First-principles data

Calculations on a (100)-cut slab of SrZn₂Al₂ (thickness ≈ 8 Å, indices referred to the ordered cell, In substituted for the outermost Al) with OFR2 yield a workfunction of 3.82 eV.

Calculations on MnFe₃CoNi(110) [P4mm] (film thickness 5.2 Å) with HSE06 (remark: doubtful) yield a workfunction of 4.62 eV.

Calculations on LaCoSi₃(100) [I4mm] (film thickness 6.2 Å) with PBEsol yield a workfunction of 4.00 eV.

Calculations on PtAu₈(001) [I4/mmm] (film thickness 4.1 Å) with EV93 yield a workfunction of 4.67 eV.

Calculations on RhAuCuZn(110) [F4̄3m] (film thickness 6.4 Å) with r2SCAN+D3(BJ)+SOC yield a workfunction of 4.89 eV.

Calculations on Au₆Ag₂In(010) [C2/m] (film thickness 8.3 Å) with HSE12s yield a workfunction of 4.65 eV.

With BEEF-vdW, we obtain for MgNb₂Rh₃(110) [P4/mmm] (film thickness 8.3 Å) a workfunction of 4.54 eV.

Calculations on YRh₂Zn₄(100) [P4₂/mnm] (film thickness 14.7 Å) with SOGGA yield a workfunction of 4.13 eV.